## W₂ReOs₄BeB₂ (P4/mbm), wavelength: 633, thickness: 10
r2SCAN, from the optical spectrum results
ωp,intra: 3.86 eV

## Th₂SbN₂ (I4/mmm)
r2SCAN+rVV10, from the optical spectrum results
ωp,intra: 3.89 eV

## 1T-TiTe2 (P-3m1)
r2SCAN+rVV10, from the optical spectrum results
ωp,intra: 2.75 eV

## intermetallic CaCdIn₄Sn₂ (P4/mmm)
r2SCAN, from the optical spectrum results
ωp,intra: 6.43 eV

## intermetallic Y₂Au₂Tl (P4/mbm)
r2SCAN, from the optical spectrum results
ωp,intra: 4.20 eV

## V₃PN (Cmcm)
r2SCAN+rVV10, from the optical spectrum results
ωp,intra: 3.64 eV

## intermetallic YMgPd (P6̄2m)
r2SCAN, from the optical spectrum results
ωp,intra: 3.39 eV

## vanadium sulfide (V₂S₅) (C2/m), wavelength: 633, thickness: 200
PBEsol, from the optical spectrum results
ωp,intra: 2.63 eV

## zirconium telluride (Zr₃Te) (I4̄), wavelength: 633, thickness: 10
r2SCAN, from the optical spectrum results
ωp,intra: 1.39 eV

## FeB-type YPt
r2SCAN, from the optical spectrum results
ωp,intra: 3.87 eV

## sodium titanium nickel hydride (Na₂TiNiH₆) (P4mm)
r2SCAN+rVV10, from the optical spectrum results
ωp,intra: 2.49 eV

## intermetallic Mg₂PdIn₂ (P4/mmm)
r2SCAN+rVV10, from the optical spectrum results
ωp,intra: 6.43 eV

## intermetallic SrAu (Pnma), wavelength: 633, thickness: 10
PBEsol, from the optical spectrum results
ωp,intra: 3.59 eV

## NaCuS4 (P2/m)
r2SCAN, from the optical spectrum results
ωp,intra: 3.99 eV

## intermetallic LiInGa (Cmcm)
r2SCAN, from the optical spectrum results
ωp,intra: 7.23 eV

## Na2PdSn2 (I41/amd)
r2SCAN, from the optical spectrum results
ωp,intra: 4.67 eV

## scandium technetium carbide (ScTc₃C) (Pm3̄m), wavelength: 450, thickness: 10
PBEsol, from the optical spectrum results
ωp,intra: 5.01 eV

## InNb₂NCl₂ (P3̄m1), wavelength: 633, thickness: 10
PBEsol, from the optical spectrum results
ωp,intra: 4.92 eV

## intermetallic LiAl₂ (I4/mmm), wavelength: 633, thickness: 10
PBEsol, from the optical spectrum results
ωp,intra: 7.71 eV

## palladium iridium telluride (Pd₃IrTe₄) (P3̄m1), wavelength: 633, thickness: 10
r2SCAN, from the optical spectrum results
ωp,intra: 4.45 eV

## Pd₂Sb₂S₅ (P3̄m1)
r2SCAN, from the optical spectrum results
ωp,intra: 1.83 eV

## VCoB (Pnma), wavelength: 450, thickness: 10
PBEsol, from the optical spectrum results
ωp,intra: 3.46 eV

## Ir₆GeP₂ (Immm)
r2SCAN, from the optical spectrum results
ωp,intra: 7.25 eV

## BaGe6 (Cmcm)
r2SCAN, from the optical spectrum results
ωp,intra: 4.44 eV

## magnesium gold antimonide (Mg₆AuSb₂) (P6₃/mcm)
r2SCAN, from the optical spectrum results
ωp,intra: 6.95 eV

## BaRu2Ge2 (Fddd)
r2SCAN, from the optical spectrum results
ωp,intra: 1.72 eV

## intermetallic Cu₈Sn (I4/mmm)
r2SCAN, from the optical spectrum results
ωp,intra: 7.79 eV

## yttrium iridium carbide (YIr₃C) (Pm3̄m), wavelength: 633, thickness: 10
PBEsol, from the optical spectrum results
ωp,intra: 2.14 eV

## Pd4HgPb7 (P-43m)
r2SCAN, from the optical spectrum results
ωp,intra: 5.25 eV

## intermetallic CaSn₃ (Pm3̄m), wavelength: 633, thickness: 10
PBE, from the optical spectrum results
ωp,intra: 4.87 eV

## calcium magnesium gallium nitride (CaMgGaN) (Pmmn)
r2SCAN+rVV10, from the optical spectrum results
ωp,intra: 4.81 eV

## intermetallic BaGa₃Sn (I4mm)
r2SCAN, from the optical spectrum results
ωp,intra: 4.81 eV